Simulation summary

Zr8C2O(111) surface (C2/m) by r2SCAN+rVV10 => γ_surf 2.08 J/m^2
Pd5AlP(001) surface (P4/mmm) by r²SCAN => γ_surf 1.70 J/m^2